Computed values

Formula, System, Theory, Remark, Trap depth E_c − E_t (1-/1+) [eV]
F occupying the oxygen site in underdense a-InGaZnO₄ (ρ = 5.24 g cm⁻³), "at an O site originally bonded to Ga at 1.86 Å, Ga at 1.88 Å, Zn at 2.04 Å", HISS, a learned potential made the glass; not checked against measurements; one site in one model, -0.37